Simulation summary

| Compound | Case | Theory | Density of states within about 0.2 eV of the Fermi level [states/eV per atom] | Spin polarisation near the Fermi level [%] | Largest spin moment on one atom [μB] |
|---|---|---|---|---|---|
| C1b MnNiSb | (110) face, film thickness 8.2 Å | r2SCAN | 0.365 | 54.46 | 4.039 |